DFT results

Calculations on RhCu in P4/nmm with DFT-PBEsol (remark: without LO-TO splitting) yield an ω_max(Γ) of 263 1/cm. With HISS, we obtain for ordered MgTe0.25Se0.75 in Pm-3m (+2% biaxial strain in the (111) plane, other dimensions held) (remark: without LO-TO splitting) an ω_max(Γ) of 249 1/cm. With MACE-MPA-0 (machine-learned potential), we obtain for Mg2Zr2Ga in I4/mmm (remark: without LO-TO splitting) an ω_max(Γ) of 213 1/cm. Calculations on CuHg2AlTe4 in I-4 with DFT-PBEsol (remark: without LO-TO splitting) yield an ω_max(Γ) of 306 1/cm.